r2SCAN on PBEsol geometries predicts that randomly distributed Si vacancies in nickel disilicide (Fm-3m, No. 225) (defect-to-lattice-site ratio 12.1:100, corresponding to 18% of the silicon positions) (remark: not fully relaxed) has a Fermi-level DOS per atom of 0.29 states/(eV atom).